Computed values

- AlGa2P3 (I-4m2), +1% biaxial strain in the (001) plane: DFT (PBEsol) average volume per atom 20.4 Å³/atom